First-principles data

Task: estimate the r2SCAN+D3(BJ) result for orthorhombic CuSiSO$_2$ (space group Pmc2$_1$).
Answer: VRH Poisson's ratio 0.265